DFT results

ωB97M-V with measured sublimation enthalpies and rev-vdW-DF2's formation energy of the solid run on reaction Co(tmeda)Cl2(g) + 16/3 SiH2I2(g) → CoSi2(s) + tmeda(g) + 8/3 SiI4(g) + 2/3 SiHCl3(g) + 5 H2(g), tmeda: tetramethylethylenediamine (remark: this method missed its lab check) finished: reaction enthalpy at 298 K = -1.85 eV
scalar-relativistic r²SCAN run on two-atom system of uncharged N and O in free space, most stable electronic state found finished: highest occupied orbital energy (0.6 Å apart) = -2.32 eV, highest occupied orbital energy (0.7 Å apart) = -2.27 eV, highest occupied orbital energy (0.8 Å apart) = -1.00 eV, highest occupied orbital energy (0.9 Å apart) = -1.82 eV, highest occupied orbital energy (1 Å apart) = -3.18 eV
PBE0-D3(BJ)//ωB97X-D3(BJ) run on the gas-phase dissociative electron attachment e⁻ + IrI3 → IrI2⁻ + I (remark: not checked against measurements; includes a large, rough spin-orbit shift; a ground state's spin is unsure) finished: thermochemical threshold energy at 0 K = -1.69 eV
HSE06 (partly with r²SCAN force constants) + T-matrix and Boltzmann transport run on diamond cubic Si (Fd-3m), Te on Si's site, charge +2, no free-carrier scattering, 1e20 defects/cm³ (remark: the same calculation in r2SCAN missed its lab check on dopants that give free carriers) finished: mean phonon-defect scattering rate from the mass change alone (1 THz) = 0.39 ns⁻¹, mean phonon-defect scattering rate from the mass change alone (1.5 THz) = 2.8 ns⁻¹, mean phonon-defect scattering rate from the mass change alone (2 THz) = 16 ns⁻¹, mean phonon-defect scattering rate from the mass change alone (3 THz) = 330 ns⁻¹, mean phonon-defect scattering rate from the mass change alone (4 THz) = 87 ns⁻¹, mean phonon-defect scattering rate from the mass change alone (6 THz) = 63 ns⁻¹
ωB97M-V/SMD//B3LYP-D4 run on the aqueous cleavage of the Si-Ge bond of Si(GeH3)(OH)2-GeH3 (a cluster model of SiGe) by water, 3 further explicit waters, in pure water, associative path (remark: this method missed its lab check) finished: electronic energy of the reactant complex relative to the separated reactants = -40.3 kJ/mol, electronic energy of the first transition state relative to the separated reactants (Si-O forms and H transfer) = 22.1 kJ/mol, electronic energy of the first intermediate relative to the separated reactants (adduct) = 20.2 kJ/mol, electronic energy of the second transition state relative to the separated reactants (Si-Ge breaks) = 22.1 kJ/mol, electronic energy of the second intermediate relative to the separated reactants (with the bond broken and a new group on the center) = 2.9 kJ/mol, electronic energy of the third transition state relative to the separated reactants (H transfer) = 7.4 kJ/mol
TASK on r²SCAN geometries run on ZnO (P63mc) at a doping level of 2.6×10²¹ cm⁻³ (6.25% substitution of Zn by Mo), non-SOC calculation, ordered array of neutral impurities, host at its undoped r2SCAN lattice constants (remark: not checked against measurements; dopant states pin the Fermi level, so the carrier count is an estimate) finished: dopant scattering potential for electrons (rms matrix element times cell volume, between states 0.60 Å⁻¹ apart and 1.05 eV from the band edge) = 41 eV Å³
r²SCAN ΔSCF run on amorphous InGaZnO₄ cooled from the melt at 3 K/ps, Ga atom (with a share of the trapped electrons; neighbours O at 1.93, 2.02, 2.04 and 2.09 Å; nearest metal In at 2.76 Å; 3.01 Å from the defect) at interstitial H (charge -1; as a hydroxyl; nearest metals Zn at 2.3 Å, Zn at 2.5 Å, In at 2.6 Å, In at 2.6 Å and Ga at 3.0 Å) (remark: not checked against measurements; a learned potential made the glass; it may ionize in a larger cell; metals trap two of the electrons, and in HSE06 such forms are almost never as stable as charge +1; without the cell's charged background, about 0.2 eV higher per unit of positive charge) finished: core-level Ga 2p binding-energy shift (relative to its element's mean in the defect-free film) = -0.55 eV
r²SCAN run on amorphous In-Zn oxide (In:Zn = 1:2), O atom (neighbours Zn at 1.96 Å (which has 4 O), Zn at 2.04 Å (5 O), Zn at 2.06 Å (4 O), Zn at 2.09 Å (4 O), In at 2.63 Å (5 O); 3.93 Å from the defect) at an O vacancy holding one H (charge -1; as H on metal; the missing O was bonded to 4 In; nearest metals In at 1.9 Å, In at 2.2 Å, In at 2.3 Å, In at 2.7 Å and Zn at 2.9 Å) (remark: not checked against measurements; a learned potential made the glass; it may ionize in a larger cell; metals trap two of the electrons, and in HSE06 such forms are almost never as stable as charge +1; without the cell's charged background, about 0.2 eV higher per unit of positive charge; with the core hole its sign may differ) finished: initial-state O 1s binding-energy shift (relative to its element's mean in the defect-free film) = 0.19 eV, initial-state O 1s binding-energy shift (relative to the same atom without the defect) = -0.45 eV
r²SCAN-D4//ωB97X-D3(BJ) run on the gas-phase ion-pair formation e⁻ + Ru(dmbd)(CO) → Ru(CO)⁻ + dmbd⁺ + e⁻, dmbd: 2,3-dimethylbutadiene (remark: not checked against measurements) finished: thermochemical threshold energy at 0 K = 9.71 eV
r²SCAN-D4/SMD//B3LYP-D4 run on rupture of the Si–N linkage of the Si(NH₂)₂-NH moiety in a ring-shaped silicon nitride model cluster, Si(NH₂)₂NH(SiH₂NH)₂, by the HF₂⁻ ion in water, associative attack at 1 molar etchant, with 3 more water molecules included explicitly (remark: this method missed its lab check) finished: Gibbs energy of the product complex relative to the separated reactants (25 °C) = -68.9 kJ/mol
r²SCAN+rVV10//rev-vdW-DF2 run on Al(CH₃)F on Al/Rh-terminated RhAl(110) (remark: the same calculation in rev-vdW-DF2 missed its lab check) finished: formation energy (against Al(s), CH4(g), HF(g) and H2(g)) = -2.60 eV
rev-vdW-DF2 run on CH3NH2 adsorbed on Mo(321) (remark: this method missed its lab check on binding energies) finished: harmonic free energy of adsorption at 10 Pa (200 °C) = -0.15 eV, harmonic free energy of adsorption at 10 Pa (300 °C) = 0.08 eV, harmonic free energy of adsorption at 10 Pa (400 °C) = 0.32 eV